[DFT (PBEsol)] Si(100)-(2×1), with one NH2 and one H on each dimer, and every NH2 on the same side of the row, band of the antisymmetric Si-C stretch of CH3 bonded to Si (mixed with the rock of CH3 bonded to Si; 2 modes per cell) at the reacting site after the step N-H* + SiMe3(NMe2) → N-SiMe3* + HNMe2, 1.2 nm² cell (remark: not checked against measurements; the product may have lower forms; rough, from few k-points): I_IR per cell (in-plane, x + y) = 11 km/mol
[DFT (PBEsol)] (0001) surface of β-Si3N4 bearing 6.0 NH2 and 6.0 NH per square nanometer, band of the rock of NH2 bonded to Si (mixed with the Si-N stretch of NH2 bonded to Si; motion of the slab's own bonds; the higher in wavenumber of 2 such; 6 modes per cell) at the reacting site after the step N-MoF5* + NH3 → N-MoF4(NH2)* + HF (earlier: MoF6 binds at N-H and loses F as HF; one surface proton had also moved), cell area 1.5 nm² (remark: not checked against measurements; the product may have lower forms; less sure, as it couples to atoms that were held; rough, from few k-points): I_IR per cell (in-plane, x + y) = 660 km/mol